Calculations on ligand substitution in water (C2O4²⁻ + [In(H2O)6]³⁺ ⇌ [In(C2O4)(H2O)4]⁺ + 2 H2O) (ligand, in any protonation state: oxalate) with PBE0-D3(BJ)/SMD//B3LYP-D4 with 12 explicit outer waters (remark: the same calculation in ωB97M-V/SMD missed its lab check; the method's mean absolute error on like measurements is 2.2 log units) yield a log10 of the binding constant at 25 °C of 11.8.
With rev-vdW-DF2, we obtain for the decomposition of surface-bound BHOH to surface-bound BOH and hydrogen adatom on Mo(321) (remark: this method missed its lab check) an activation barrier from the adsorbed reactant of 0.18 eV.
With r²SCAN, we obtain for P_Si–Sn_Si in alpha-quartz silicon(IV) oxide (No. 154) (charge +1, atom: O with 1 P at 1.52 Å and 1 Sn at 1.98 Å, 1.5 Å from the defect) a Bader charge of O (ground state) of -1.45 e and a change in the Bader charge of O (from the perfect crystal) of 0.17 e.
Calculations on TiO2 (structure type: anatase) (C2/m phase, (101) film, biaxial strain of -0.5%) with DFT-LDA (remark: not checked against measurements) yield a strain energy relative to the stress-free cell of 1.5 meV per formula unit and a mean in-plane stress (positive if tensile) of -1.5 GPa.
Calculations on the gas-phase reaction RuO4 + Si(NH2)(OSiH3)3 → RuO3(NHSi(OSiH3)3)(OH) (second reactant: a molecular model of an amino group on oxide; surface modeled: silicon oxynitride) with PW6B95-D3(BJ)//ωB97X-D3(BJ) (remark: not checked against measurements; a species has a lower, rearranged form) yield a reaction enthalpy at 298 K of 86.4 kJ/mol.
With r²SCAN, we obtain for the (110) surface of Si (Fd-3m) (19.2 Å slab, with a stepped cut in a cell of 7.69 × 10.88 Å) (remark: may be a surface state) a depth of the highest filled level below the vacuum level of 4.94 eV.
With harmonic transition-state theory on optB88-vdW//rev-vdW-DF2, we obtain for H2O* + Cl* → HCl* + OH* on Si-terminated Mo3Si(110) (remark: the same calculation in rev-vdW-DF2 missed its lab check on barriers) a log10 of the forward rate constant in s⁻¹ (200 °C, per site at unit coverages) of 8.2, a log10 of the forward rate constant in s⁻¹ (300 °C, per site at unit coverages) of 9.1, a log10 of the forward rate constant in s⁻¹ (400 °C, per site at unit coverages) of 9.8 and a log10 of the backward rate constant in s⁻¹ (300 °C, per site at unit coverages) of 11.9.
Calculations on AlCl3 adsorbed on bare monoclinic WO3(001) (coverage 0.92 per nm², intact) with r2SCAN+rVV10 (remark: not checked against measurements) yield an adsorption energy (against half a free Al2Cl6 molecule) of -1.40 eV.
With optB88-vdW//rev-vdW-DF2, we obtain for SiIN(C(CH3)(NCH3))(CH3) adsorbed on Si-terminated MnP-type RhSi(011) (axes b < a < c) (remark: the same calculation in rev-vdW-DF2 missed its lab check) a formation energy (against CH4(g), NH3(g), SiH4(g), HI(g) and H2(g)) of 0.46 eV.
Calculations on the post-reaction complex of the ligand exchange GeCl4 + AlH3 → GeHCl3 + AlH2Cl in the gas phase (S = 0) with ωB97X-D3(BJ) yield an entropy at 298 K and 1 bar relative to the separated reactants of -119.5 J/(mol K), a Cl-Al distance (additional bond between the two reactants) of 2.51 Å, a Cl-Al Mayer bond order (additional bond between the two reactants) of 0.37 and a total Hirshfeld charge on the first reactant's atoms of 0.00 e.
Calculations on the gas-phase dissociative ionization e⁻ + SeH(SH) → Se(SH)⁺ + H + 2 e⁻ with B2GP-PLYP-D3(BJ)//ωB97X-D3(BJ) (remark: not checked against measurements; a ground state's spin is unsure) yield a thermochemical threshold energy at 0 K of 11.78 eV.
Calculations on an O atom (neighbours Ga at 1.94 Å (which has 5 O), In at 2.08 Å (5 O), In at 2.20 Å (6 O), In at 2.24 Å (6 O)) in amorphous InGaZnO4 (cooled at 3 K/ps) (defect-free, quenched sample 4) with LAK ΔSCF on r2SCAN geometries (remark: not checked against measurements; a learned potential made the glass) yield a core-level O 1s binding-energy shift (relative to its element's mean in the defect-free film) of 0.21 eV.
With transition-state theory on r2SCAN+rVV10, we obtain for the reaction HfCp(NMe2)3 → C11H22HfN3* + H* (by C-H scission; HfCp(NMe2)3 = (cyclopentadienyl)tris(dimethylamido)hafnium) at a full inhibitor layer of 1-hexyne (bound by BuCCH → C6H9* + ½ H2; 5.4 per nm²), less one molecule per cell, on W (110), bare (in-plane cell area 1.48 nm², pressure of the gas 10 Pa) (remark: not checked against measurements; an unconfirmed saddle; with estimated vibrations) a Arrhenius activation energy of the reaction from the adsorbed state (250 °C) of 2.25 eV, a log10 of the prefactor of the reaction from the adsorbed state in s⁻¹ (250 °C) of 8.2, a log10 of the rate constant of the reaction from the adsorbed state in s⁻¹ (250 °C) of -13.5 and a log10 of the reaction probability per collision (250 °C) of -27.3.
With DFT-LDA, we obtain for Hf0.5Zr0.5O2 in the tetragonal P42/nmc phase with 12.5% lutetium and 12.5% tantalum substitution on the cation sublattice (σ = 0, single SQS configuration, Hf12Zr12Lu4Ta4O64) (remark: the same calculation in r2SCAN+rVV10 missed its lab check) a mean static permittivity (at fixed strain) of 35.7, a lowest principal static permittivity (at fixed strain) of 24.0, a middle principal static permittivity (at fixed strain) of 40.3 and a highest principal static permittivity (at fixed strain) of 42.8.
Calculations on thermal ALD of IrSi on Si-terminated IrSi(011) (axes b < a < c) from Ir(EtCp)(cod), then SiH3N(CH3)2 (doses: 10 Pa for 2 s then 100 Pa for 10 s, with 5 s purges, cod: 1,5-cyclooctadiene) with a mean-field microkinetic model on optB88-vdW//rev-vdW-DF2 (worse than guessing on published processes) (remark: this model missed its lab check; growth from the precursor alone may be false; the model has no sink for the precursor's carbon, so any that stays limits growth; no growth of IrSi, with solid C favoured; that may be false, as this functional puts deposition too far uphill) yield a net Ir growth per cycle (200 °C) of 0.00 atoms/nm², a net Si growth per cycle (200 °C) of 0.00 atoms/nm², a net Ir growth per cycle (300 °C) of 0.00 atoms/nm², a net Si growth per cycle (300 °C) of 0.00 atoms/nm², a net Ir growth per cycle (400 °C) of 0.00 atoms/nm² and a net Si growth per cycle (400 °C) of 0.00 atoms/nm².
Calculations on gaseous Ir(OH)3 (name: trihydroxoiridium) with ωB97X-D3(BJ) yield a Ir-O distance (center to ligand) of 1.836 Å and a O-Ir-O angle of 120 degrees.
Calculations on wurtzite GaN with 16.7% Mg and 16.7% Si on the cation sublattice ((0001)-oriented film at -2% biaxial strain, single Ga32Mg8Si8N48 special quasirandom structure, monodomain) with GGA-PBEsol (remark: not checked against measurements) yield an elastic constant C11 of 355 GPa, an elastic constant C12 of 151 GPa, an elastic constant C13 of 101 GPa, an elastic constant C33 of 380 GPa and an elastic constant C44 of 83 GPa.
Calculations on (111) cleavage through a layer of substitutional Cd on Cu sites in copper (Cu) (No. 225) (1 Cd per 4 primitive in-plane unit cells (planar density 4.52 × 10¹⁴ cm⁻²), electrically neutral cell, fracture plane between layers initially 2.06 Å apart) with RPBE on rescaled r2SCAN geometries (remark: not checked against measurements) yield a change in the rigid work of separation per Cd atom (from the pure crystal's) of -0.54 eV, a peak traction (in rigid separation, estimated at r2SCAN's peak opening) of 14.7 GPa and a relative change in the peak traction (from the pure crystal's, estimated at r2SCAN's peak opening) of -15.3 %.
Calculations on the reaction Ru(EtCp)2 → C14H17Ru* + H* (by C-H scission; Ru(EtCp)2 = bis(ethylcyclopentadienyl)ruthenium) at a full inhibitor layer of butylphosphonic acid (bound by BuPO3H2 → PC4H10O3* + ½ H2; 5.7 per nm²) on Ru (0001), bare (1.57 nm² surface unit cell) with rev-vdW-DF2//r2SCAN+rVV10 (remark: not checked against measurements; a structure isn't fully relaxed; a surface atom is drawn up, over an unknown barrier; from a constrained structure, not a true saddle; the reference layer relaxed to a lower form) yield a transition-state energy (relative to the separated reactants) of 7.73 eV, an activation barrier (from the adsorbed state) of 8.33 eV and a shift of the transition-state energy by the inhibitor (inhibited less uninhibited surface, each at its best site) of 9.56 eV.
Calculations on the Ga_Al defect in corundum (aluminum(III) oxide) (total magnetic moment 1 μB for q = -1 and 0 μB for q = -2) with r²SCAN (remark: one charge is never the lowest (negative U); such barriers missed their lab check, and real ones can be far lower) yield a classical capture barrier from the configuration-coordinate curves (electron capture at charge -1) of 0.12 eV.
Calculations on a Zn atom (bonded to 4 O; 3.66 Å from the defect) at an O vacancy (charge +2; the missing O was bonded to 1 Ga and 3 Zn; nearest metals Ga at 2.1 Å, Zn at 2.2 Å, Zn at 2.4 Å, Zn at 3.1 Å and Zn at 3.1 Å) in amorphous Ga-Zn oxide (Ga:Zn = 1:2) with r²SCAN (remark: such values missed their lab check; a learned potential made the glass) yield a quadrupole coupling C_Q of ⁶⁷Zn of 39.9 MHz and a field-gradient asymmetry η of 0.13.
Calculations on Pca2₁ ZrO2 with Y on 12.5% and Nb on 12.5% of the cation sites (zero stress, single Zr24Y4Nb4O64 SQS, homogeneous polarization switching via Pbcm, O ions crossing the cation planes) with r²SCAN (remark: the same calculation in r2SCAN+rVV10 missed its lab check; real films switch at far lower fields) yield an intrinsic coercive field from the path's steepest slope (forward) of 14.0 MV/cm and an intrinsic coercive field from the path's steepest slope (backward) of 14.2 MV/cm.
With dielectric-dependent range-separated hybrid r2SCAN, we obtain for a single S interstitial in the interior of a freestanding, 2% biaxially compressed 2H-WS2 monolayer (remark: a further charge may be stable; a charge is only barely stable) a most stable charge with Fermi level in mid gap of 0.00 e, a highest stable charge of 2 e and a lowest stable charge of -1 e.
With LAK on r2SCAN geometries, we obtain for a Zn atom (neighbours O at 1.94, 1.94 and 2.00 Å; nearest metal Ga at 2.96 Å; 1.93 Å from the defect) at an O vacancy (charge +1; the missing O was bonded to 1 Ga and 2 Zn; nearest metals Ga at 1.8 Å, Zn at 1.9 Å, Zn at 2.6 Å, Zn at 2.8 Å and Zn at 2.9 Å) in a-GaZnO (Ga:Zn = 1:5) (remark: a learned potential made the glass; this form is never the stable one in HSE06) a net s spin on the atom (in its PAW sphere) of 0.015 electrons, a net p spin on the atom (in its PAW sphere) of 0.029 electrons and a net d spin on the atom (in its PAW sphere) of 0.015 electrons.
With DD-PBE0, we obtain for interstitial H in amorphous In-Zn oxide (In:Zn = 1:1) (mean over sites) (remark: a learned potential made the glass; not checked against measurements; only 6 of 28 sites gave a value; in r2SCAN it would probably ionise first at some sites; a larger cell would probably lower r2SCAN's barrier at most sites) a lowest single-hop barrier (charge -1, from H on metal to a hydroxyl) of 0.90 eV.
With rev-vdW-DF2, we obtain for dissociation of adsorbed MoH2 into MoH* and H* on Si-terminated t-MoSi2(112) (tetragonal) (remark: this method puts whole depositions too far uphill) a reaction energy (each species adsorbed separately) of -0.07 eV.
Calculations on the gas-phase reaction of Si(OH) with a free electron to produce Si and the OH⁻ anion with PBE0-D3(BJ)//ωB97X-D3(BJ) (remark: not checked against measurements) yield a thermochemical threshold energy at 0 K of 3.37 eV.
With one-shot HSE06 on r2SCAN+rVV10 orbitals and geometries, we obtain for a free-standing (001) film of 6 cation layers cut from polar orthorhombic (Pca21) Hf0.5Zr0.5O2 (polar axis c, Hf and Zr in alternate planes, in-plane lattice relaxed, with areas as cut, with 1 × (OH⁻ added on the positive face and H⁺ added on the negative face) per 26 Å² cell) (remark: not checked against measurements; rough, as the bare film leaves this phase) an energy change from the bare film (per pair of charges put on the faces, taking up H2O, negative if favorable) of 1.166 eV.
Calculations on the model's only O atom bonded to three Al and one In in the amorphous Al2O3 in a stack of amorphous Al2O3 on cubic bixbyite In2O3(001) with PBEsol on HSE06 geometries (remark: atoms' shifts narrowly missed their lab check; one small model of the interface; includes this model's interface dipole) yield an initial-state O 1s binding-energy shift (relative to the mean line inside the bixbyite In2O3) of -0.35 eV.
With HSE, we obtain for normal O site near the interface of an amorphous HfO2 film on amorphous InGaZnO4 (0.7 Å into the amorphous HfO2 from interface 2, total charge +1, reaction: O-H → H on another O, sought towards the channel's middle) (remark: one path at one site in one model; the reactants have a lower arrangement; not checked against measurements) a forward barrier of 0.12 eV and a reaction energy (final less initial state) of -0.56 eV.
With GGA-PBEsol, we obtain for polar orthorhombic (Pca21) Hf0.5Zr0.5O2 with Sr on 6.25% of the cation sites and compensating vacancies on 3.12% of the O sites ((001) film at -2% biaxial strain, one quasi-random Hf15Zr15Sr2O62 cell) (remark: not checked against measurements) a lattice constant a of 5.160 Å, a lattice constant b of 4.939 Å and a lattice constant c of 5.178 Å.
Calculations on an antipolar o-HfO2 (210) film (Pbca, freestanding, 3 cation layers thick) (Miller indices referred to a 10.0 × 5.2 × 5.0 Å cell, clean surface) with one-shot HSE06 on r2SCAN+rVV10 orbitals and geometries (remark: not checked against measurements; it may have no barrier to the lower form; only metastable) yield a surface energy (mean of both faces) of 1.87 J/m2 and an energy relative to the bulk monoclinic (P21/c) phase of 1474.8 meV per cation.